Computed values

We ran r2SCAN on HSE06 geometries on a tin atom occupying a hafnium lattice site adjacent to a native oxygen interstitial (Sn<sub>Hf</sub>–O<sub>i</sub>) in monoclinic hafnium(IV) oxide (charge +1, spin 1/2, about C1 symmetry, nucleus: Sn with 7 O at 2.03 to 2.40 Å, part of the defect, 2.84 Å from the atom with the most spin) and found that its integrated spin magnetization in the atom's Voronoi volume is 0.003 electrons.